{"compound": "C_O with added H near the a-Al2O3/a-In3GaZn2O8 interface", "system": "5.3 Å into the amorphous In3GaZn2O8 from interface 1", "method": "HSE06", "remark": "one site in one model; includes a wider rearrangement of the stack; an unsure charge correction; the passivant doesn't stay bonded at the defect; its depth differs with its charge; not checked against measurements", "E_b(H) at E_F = E_V of a-In3GaZn2O8 (vs. free H atom, E_b > 0 means bound) [eV]": 5.26, "binding energy E_b referenced to an isolated H atom, positive for a bound state, for the Fermi level at the middle of the amorphous In3GaZn2O8 band gap [eV]": 4.13, "binding energy with respect to atomic H (positive = exothermic binding) at E_F = E_C of amorphous In3GaZn2O8 [eV]": 2.99}
{"compound": "P on C's site with added H near the interface of SiO2 on the polar faces of 4H-SiC", "system": "3.8 Å into the 4H-SiC from interface 1, the Si face, (0001), of 4H-SiC against SiO2", "method": "r2SCAN", "remark": "one site in one model; not checked against measurements", "binding energy E_b referenced to an isolated H atom, positive for a bound state, with the defect charge unchanged at +1 [eV]": -0.37}
{"compound": "H-decorated V_Ga near the interface of Al0.25Ga0.75N grown pseudomorphically on GaN(0001)", "system": "4.2 Å into the Al0.25Ga0.75N from interface 1, the Ga face, (0001), of GaN against Al0.25Ga0.75N", "method": "r2SCAN", "remark": "one site in one model; a broken-symmetry spin state; not checked against measurements", "binding energy E_b referenced to an isolated H atom, positive for a bound state, with the defect charge unchanged at +1 [eV]": 4.75}
{"compound": "Ge on Ga's site with added H near the interface of Si3N4 on the polar faces of GaN", "system": "3.2 Å into the GaN from interface 1, the Ga face, (0001), of GaN against Si3N4", "method": "HSE06", "remark": "one site in one model; not checked against measurements", "binding energy E_b referenced to an isolated H atom, positive for a bound state, with the defect charge unchanged at 0 [eV]": 1.72, "energy released on binding a free H atom with the Fermi level at the bottom of the GaN conduction band [eV]": 1.30}
{"compound": "oxygen vacancy with incorporated hydrogen near the interface between amorphous La2O3 and the amorphous SiO2 beneath it", "system": "2.4 Å into the amorphous La2O3 from interface 1", "method": "r2SCAN", "remark": "one site in one model; a lower structure may be missing; the passivant doesn't stay bonded at the defect; an unsure charge correction; its depth differs with its charge; not checked against measurements", "E_b(H) at E_F = E_V of a-La2O3 (vs. free H atom, E_b > 0 means bound) [eV]": 5.13, "binding energy E_b referenced to an isolated H atom, positive for a bound state, for the Fermi level at the middle of the amorphous La2O3 band gap [eV]": 3.27}
{"compound": "H-decorated V_N near the interface of h-BN on 1L MoS2", "system": "1.8 Å into the h-BN from interface 1", "method": "r²SCAN+rVV10", "remark": "one site in one model; includes a wider rearrangement of the stack; its depth differs with its charge; not checked against measurements", "binding energy E_b referenced to an isolated H atom, positive for a bound state, with the defect charge unchanged at +1 [eV]": 1.73, "passivation energy relative to a free H atom (positive for binding), mid-gap Fermi level of monolayer MoS2 [eV]": 2.22, "H binding energy vs. the free atom, positive when bound, E_F at the 1L-MoS2 CBM [eV]": 3.08}
{"compound": "H-containing Si vacancy near the interface of HfO2 on (001) Si", "system": "3.1 Å into the Si from interface 1, the upper (001) face of Si against HfO2", "method": "HISS", "remark": "one site in one model; includes a wider rearrangement of the stack; the carrier is trapped on other atoms nearby; the passivant doesn't stay bonded at the defect; the defect moves or rebonds away from this site; its depth differs with its charge; not checked against measurements", "binding energy E_b referenced to an isolated H atom, positive for a bound state, with the defect charge unchanged at +1 [eV]": 2.77}
{"compound": "amorphous Al2O3/bixbyite In2O3(001) heterostructure containing a near-interface N_O center with extra H", "system": "2.5 Å into the bixbyite In2O3 from interface 1", "method": "HISS", "remark": "one site in one model; includes a wider rearrangement of the stack; an unsure charge correction; the passivant doesn't stay bonded at the defect; its depth differs with its charge; not checked against measurements", "binding energy E_b referenced to an isolated H atom, positive for a bound state, with the defect charge unchanged at +5 [eV]": 4.64, "binding energy E_b referenced to an isolated H atom, positive for a bound state, with the defect charge unchanged at +4 [eV]": 3.18, "binding energy with respect to free atomic hydrogen (positive if bound) for E_F at the valence band edge of bixbyite-type In2O3 [eV]": 6.33, "H binding energy relative to the gas-phase atom (positive when bound, E_F midway between the VBM and CBM of bixbyite In2O3) [eV]": 4.14}